Calculated properties

crystal & symmetry & system & method & remark & result & lab value \\
\hline
purple plague (AuAl2) & Fm-3m & in the unit cell of AuGa2 & PBE+D3 & - & density of states within about 0.2 eV of the Fermi level 0.309 states/eV per atom; mean Fermi velocity 10.87 10⁵ m/s & - \\
HfSi2 (hafnium disilicide) & Fddd & - & DFT-PBEsol & - & phonon-limited resistivity at 300 K 11.3 μΩ cm & HfSi2 (Cmcm): resistivity = 45 μΩ cm (single crystal, high-purity bulk) \\
TaRu2Al intermetallic & P4/mmm & - & SevenNet-0 (machine-learned potential) & without LO-TO splitting & top optical phonon 250 cm-1 & - \\
zinc copper germanide (ZnCu2Ge) & Fm-3m & - & DFT-PBEsol & - & volume 13.3 Å³/atom & - \\
zinc-blende ZnSe & F-43m & - & PBE0@PBE & - & calculated band gap 3.07 eV & band gap = 2.58 eV (sphalerite, at Γ) \\
HgTe & F-43m & at 4 GPa & hybrid DFT (HSE06) & - & calculated smallest direct gap 0.152 eV & HgTe (zincblende, F-43m) at ambient pressure: band gap = 0.0 eV (298 K, zero-gap, direct) \\
HfSiC2 & R3m & - & DFT (r2SCAN) & - & lattice constant a 3.299 Å; lattice constant c 16.68 Å; density 7.309 g/cm³; mean distance to the nearest neighbour 1.965 Å; shortest distance from Hf to its first shell of neighbours 2.096 Å; longest distance from Hf to its first shell of neighbours 2.213 Å & - \\
Ag & Fm-3m & +0.75% biaxial strain in the (001) plane & DFT-PBE & - & density of states within about 0.2 eV of the Fermi level 0.276 states/eV per atom; mean Fermi velocity 13.92 10⁵ m/s; Drude plasma energy (mean over directions) 8.964 eV; Drude plasma energy (in the basal plane) 8.967 eV; Drude plasma energy (along c) 8.957 eV; resistivity times mean free path, ρλ (mean over directions) 8.691 10⁻¹⁶ Ω m² & unstrained Ag (Fm-3m): plasma energy = 9.02 eV (Drude fit to optical data), plasma energy = 9 eV, plasma energy = 9.2 eV (Drude plasma energy) \\